{"formula": "the reaction RhF* → Rh* + F* on Si-terminated MnP-type RhSi(011) (axes b < a < c)", "xc": "r2SCAN+rVV10//rev-vdW-DF2", "remark": "the same calculation in rev-vdW-DF2 missed its lab check; a bond is so stretched that an adsorbate may be little more than its pieces", "E_a from the adsorbed reactant [eV]": 0.28}
{"formula": "Al(C2H5)3Cl_ads → Al(C2H5)3_ads + Cl_ads on aluminum-terminated Al3Ta(110)", "xc": "rev-vdW-DF2", "remark": "this method missed its lab check; the barrier may be too low, as DFT didn't follow the whole path", "E_a from the adsorbed reactant [eV]": 0.48}
{"formula": "cyclo[CH(SiCl2)CHCHCHCH](ads) → cyclo[CH(SiCl)CHCHCHCH](ads) + Cl(ads) over Si-terminated NbSi2 (10-12)", "xc": "optB88-vdW//rev-vdW-DF2", "remark": "the same calculation in rev-vdW-DF2 missed its lab check", "E_a from the adsorbed reactant [eV]": 0.13}
{"formula": "the reaction Al(CH3)3* → Al(CH3)2* + CH3* on Mo(110) precovered with 5.3 Br per nm²", "case": "1.12 nm² cell", "xc": "RPBE//rev-vdW-DF2", "remark": "the layer rearranges into a higher form than its reference, and a lower one may exist; an adsorbed state may be short-lived; the reactant is unbound in this method, so this means little", "E_a from the adsorbed reactant [eV]": 0.21}
{"formula": "the reaction COOH* → CO2* + H* on Si-terminated PtSi(011) (axes b < a < c)", "xc": "r2SCAN+rVV10//rev-vdW-DF2", "remark": "the same calculation in rev-vdW-DF2 missed its lab check", "E_a from the adsorbed reactant [eV]": 0.69}
{"formula": "CO2(ads) → CO(ads) + O(ads) on Al-terminated γ-TiAl(110)", "xc": "rev-vdW-DF2", "remark": "this method missed its lab check", "E_a from the adsorbed reactant [eV]": 0.06, "E_TS − E(gas-phase reactant) [eV]": -1.13}
{"formula": "the reaction Ru(Me-amd)2(CO)2* → Ru(Me-amd)2(CO)* + CO* on Ru(0001) precovered with 12.6 Si per nm²", "case": "1.59 nm² cell, Me-amd: N,N'-dimethylacetamidinate", "xc": "RPBE//rev-vdW-DF2", "remark": "the surface itself rearranges; an adsorbed state may be short-lived; the layer has a lower arrangement that the search missed; the layer rearranges into a lower form than its reference; the search may have missed a lower arrangement of the layer; DFT didn't follow the whole path; the reactant is unbound in this method, so this means little", "E_a from the adsorbed reactant [eV]": 1.61}
{"formula": "decomposition of adsorbed SiHBr2 to adsorbed SiHBr and adsorbed Br on silicon-terminated TiSi(210) (indexed with b < c < a)", "xc": "rev-vdW-DF2", "remark": "this method missed its lab check", "E_a from the adsorbed reactant [eV]": 0.09}